| Crystal | System | Theory | Remark | Binding energy (positive if bound) relative to interstitial H 4.7 Å into the amorphous InGaZnO4 (Fermi level at the CBM of amorphous InGaZnO4) [eV] |
|---|---|---|---|---|
| carbon substituting for oxygen together with added hydrogen near the amorphous Al2O3/amorphous InGaZnO4 interface | 1.2 Å into the amorphous InGaZnO4 from interface 1 | HSE06 hybrid DFT | one site in one model; includes a wider rearrangement of the stack; the passivant doesn't stay bonded at the defect; its depth differs with its charge; not checked against measurements | 0.01 |